OFR2 predicts that intermetallic TiPd₂Ag₄ (C2/m, monoclinic) (+1% [010] uniaxial strain) has a density of states within about 0.2 eV of the Fermi level of 0.474 states/eV per atom. DFT-LDA predicts that Cu5NiSn2 (R3m) has a density of states within about 0.2 eV of the Fermi level of 0.309 states/eV per atom.